formula  space group  case  theory  remark  result
an isolated pair of neutral Cr and Ge atoms  -  lowest electronic state found, relative to the separate atoms  scalar-relativistic Hartree-Fock  not checked against measurements  energy relative to the separated atoms at R = 1.2 Å 44.45 eV; energy relative to the separated atoms at R = 1.3 Å 28.99 eV; energy relative to the separated atoms at R = 1.4 Å 19.23 eV; energy relative to the separated atoms at R = 1.5 Å 12.90 eV; energy relative to the separated atoms at R = 1.6 Å 8.690 eV; energy relative to the separated atoms at R = 1.8 Å 3.860 eV
hexagonal La2O3  P-3m1  vacancy of La, net spin 1 μB at charge -2 and 0 μB at charge -3  DD-r²SCAN + one-dimensional multiphonon theory with HSE06 coupling  one charge is never the lowest (negative U); the host also self-traps holes; from an extrapolated curve; near or past the s-wave limit, so it only shows fast capture; such values missed their lab check badly, and real capture can be far faster  hole capture cross-section σp at 300 K via direct multiphonon emission, defect charge q = -3 before capture 1.4e-13 cm²
gas-phase cleavage of Ru(CO)3(OH2)⁺ into Ru(CO)3 and H2O with charge retention on H2O  -  -  ωB97M-V//ωB97X-D3(BJ)  not checked against measurements  dissociation energy (T = 0 K) 6.80 eV
amorphous SiO2 (low density)  -  one H2O molecule, transition state at a single cell's bottleneck: centre to nearest atom of the empty glass 2.38 Å, ring composition 7 Si and 7 O, shortest guest–glass separation H···O 1.89 Å  r²SCAN+rVV10  the glass is a bond-switching model; one of the path's saddles is unconfirmed, so the barrier may be too low; a lower path may be missing  net AIM charge on the molecule -0.02 e; maximum intramolecular bond length d_max 0.967 Å; maximum displacement d_max of any glass atom 0.42 Å; E_strain (glass) 0.13 eV
diamond cubic Si  Fd-3m  interstitial Mn, charge +2, spin 5/2, about Td symmetry, nucleus: Si with 4 Si at 2.35 to 2.43 Å and 1 Mn at 2.48 Å, 2.48 Å from the atom with the most spin, mean of 4 alike  r²SCAN on HSE06 geometries  -  net unpaired spin inside the atomic Voronoi polyhedron 0.073 electrons
a shorted capacitor of wurtzite AlN (0001) between SrO-ended SrVO3(001) electrodes  -  8 cation planes thick, cubic perovskite SrVO3 strained to fit the film, single domain  PBEsol with a finer k-mesh on r²SCAN+rVV10 geometries  the same calculation in r2SCAN+rVV10 missed its lab check; an electrode reconstructed; an interface reacted; sensitive to spin; a band edge is near the Fermi level in r2SCAN+rVV10, so carriers may spill into the film; includes any change in the interface's bonding  electron barrier change ΔΦn upon polarization switching (away from the electrode minus toward it) 4.01 eV
monoclinic hafnium dioxide  -  O interstitial paired with an interstitial H atom, charge +1, at a 3-fold site of O, C1 symmetry, local vibrational mode: the 3rd highest of 4, mainly a stretch of O-O  DFT-r2SCAN  -  mode kinetic energy fraction on the defect O 0.49; fraction of the mode's kinetic energy on one O atom 1.49 Å from the defect O atom 0.49
the gas-phase dissociation AsMe2(iPr)⁺ → AsMe(iPr) + CH3⁺  -  -  ωB97M-V//ωB97X-D3(BJ)  not checked against measurements  dissociation energy (T = 0 K) 4.75 eV
wurtzite AlN  P63mc  interstitial Al, charge +3  DFT-r2SCAN  -  QTAIM charge of a single Al atom 0.0 Å away from the defect centre 2.39 e; QTAIM charge of a single N atom 1.8 Å away from the defect centre -2.38 e; ⟨q_Bader⟩ over 2 N atoms at 2.0 Å from the defect centre -2.44 e; ⟨q_Bader⟩ over 2 N atoms at 2.1 Å from the defect centre -2.43 e; ⟨q_Bader⟩ over 3 Al atoms at 2.4 Å from the defect centre 2.39 e; ⟨q_Bader⟩ over 2 Al atoms at 2.5 Å from the defect centre 2.39 e
cubic boron monoarsenide  F-43m  substitutional Ru impurity at the B site, net charge +1 per defect, number density 1 x 10^20/cm^3, scattering by free charge carriers excluded  r²SCAN + T-matrix and Boltzmann transport  this method missed its lab check on dopants that give free carriers  κ_lat at 300 K with boundary scattering (L = 20 nm) 18.6 W/(m·K); κ_lat at 300 K with boundary scattering (L = 100 nm) 48.7 W/(m·K); κ_lat at 300 K with boundary scattering (L = 1000 nm) 92.0 W/(m·K)
PtCl2(CO)2 + Si2H6 → Pt(SiH3)Cl(CO)2 + SiH3Cl (silylation, gas phase)  -  -  r²SCAN-D4//ωB97X-D3(BJ)  not checked against measurements  enthalpy change of the reaction at 298 K -97.9 kJ/mol
the reaction SiFI2* → SiI2* + F* on Si-terminated CoSi2(111)  -  -  harmonic transition-state theory on RPBE//rev-vdW-DF2  -  log₁₀ of the forward rate constant kf (s⁻¹) at 200 °C 7.6; log₁₀ of the forward rate constant kf (s⁻¹) at 300 °C 8.5; log₁₀ of the forward rate constant kf (s⁻¹) at 400 °C 9.1; log₁₀(k_−1/s⁻¹), reverse step, per site with θ = 1 for each reacting adsorbate, T = 300 °C 9.5
single F atom on GaN(0001) whose outermost Ga atoms carry NH2 (75%) and NH3 (25%)  -  adsorbate surface density 0.95 × 10¹⁸ m⁻²  ωB97M-V//r²SCAN+rVV10  not checked against measurements; the slab has an unscreened polarization field; at best metastable, as a reacted form is lower in r2SCAN+rVV10  ΔE_ads (negative means binding) -1.67 eV; binding energy relative to ½ F2 (negative = more stable than ½ F2) -0.85 eV
rutile MgF2  P42/mnm  interstitial P  DFT-HSE06  a lower state may be missing; an unsure finite-size correction; the host's gap may be too narrow; this method missed its lab check  (5+/3+) thermodynamic transition level above the valence band edge 2.62 eV; (5+/3+) thermodynamic transition level below the conduction band edge 6.85 eV
SiO2/Si(001) interface  -  Si dangling bond (backed by three Si, a model of the Pb1 centre) with As in place of the Si near the interface, d_int = 0.7 Å (in Si, from interface #2)  DFT-r2SCAN  one site in one model; not checked against measurements  passivation reaction energy (negative if exothermic) exchanging atoms with grey As and Si (Fermi level at mid-gap of Si) -1.41 eV
diamond-cubic Ge  Fd-3m  interstitial Ni, neutral  r²SCAN + T-matrix  not checked against measurements; rough, as an atom is too loosely held to be harmonic  resonant frequency of phonon–defect scattering 1.5 THz
[Te(C3H2O4)(OH)5]⁻(aq)  -  octahedral, singlet, ligand bound by 1 carboxyl O; ligand, in any protonation state: malonate  B3LYP-D4/C-PCM with no outer waters  -  highest normal-mode frequency (harmonic) 3734 cm⁻¹
α-AlF3(01-12) at its fivefold site  -  reaction Al* + F* + H(Me2amd)(g) → Al(Me2amd)* + HF(g) (Me2amd = N,N'-dimethylacetamidinate) at a top Al atom (originally bonded to 5 F), 1.92 nm² cell  r²SCAN+rVV10  not checked against measurements  ΔE_uptake of the ligand -0.99 eV
amorphous Ta2O5 with 4.7 OH per nm²  -  HfCl4 adsorbed on a full inhibitor layer of butanethiol (bound by BuSH + OH* → C4H9S* + H2O; 3.1 per nm²), less one molecule per cell,, 1.27 nm² cell  ωB97M-V//r²SCAN+rVV10  not checked against measurements; includes a rearrangement of the surface; one patch of a glass that a learned potential made; the slab has a lower form  molecular E_ads, negative for exothermic adsorption -1.93 eV
anatase TiO2 co-doped with 1 La and 1 Ta on Ti sites per 8 formula units  -  relaxed to zero stress, lowest-energy configuration sampled, SG P1, axes as in ideal anatase, a ≤ b  r²SCAN+rVV10  not checked against measurements; the cell is polar, so this may be a frozen ferroelectric's response; includes local shifts around the defects  ionic polarisation (point-charge model, formal valences) 6.4 μC cm⁻²
gas-phase protolysis Co(tmeda)Cl2 + N2H4 → Co(NH2NH)(tmeda)Cl + HCl  -  tmeda: tetramethylethylenediamine  ωB97X-D3(BJ)  -  r(Co–Cl) of the reacting bond in the first reactant 2.21 Å; Mayer bond index for the Co-Cl bond that reacts in the first reactant 0.85; q_Hirshfeld(Co) in the first reactant 0.26 e; length of the reacting H–N bond in the second reactant 1.02 Å; H-N Mayer BO (reacting bond, reactant 2) 0.99
Mo single atom on defective free-standing 1H-WSe2 monolayer with a seven-atom vacancy (1 W + its 6 Se neighbours)  -  -  HSE06+rVV10 on r²SCAN+rVV10 geometries  the same calculation in r2SCAN+rVV10 missed its lab check; the empty opening is metastable  adsorption energy at the most stable site, relative to the isolated atom (positive = bound) 5.81 eV; penetration transition-state energy vs. free atom -5.67 eV; most favourable site energy, adatom on the perfect sheet taken as zero -5.05 eV; relative energy of the pass-through transition state (zero: adatom on pristine sheet) -4.92 eV
P42/nmc tetragonal ZrO2 containing 12.5% aluminum and 6.25% tungsten on the metal sites  -  zero external stress, random alloy modelled by one Zr26Al4W2O64 SQS  DFT-PBEsol  not checked against measurements; the tetragonal cell is distorted, and is tetragonal only on average  shortest pseudocubic lattice parameter 5.031 Å; intermediate pseudo-cubic cell parameter 5.046 Å; longest pseudocubic lattice parameter 5.207 Å
indium gallium zinc oxide  P2/m  Zn-on-Ga antisite defect paired with a substitutional Si impurity at the Ga site, Ga and Zn ordered in rows, charge +1, spin 1/2, about C1 symmetry, nucleus: Ga with 5 O at 1.85 to 2.14 Å, 1.94 Å from the atom with the most spin  r²SCAN on HSE06 geometries  the isotropic part lacks core polarization; in a test radical the isotropic part was over 25% off the all-electron value  isotropic hyperfine parameter a(⁶⁹Ga) -62.3 MHz; dipolar hyperfine coupling T(⁶⁹Ga) (A∥ = A_iso + 2T) -0.92 MHz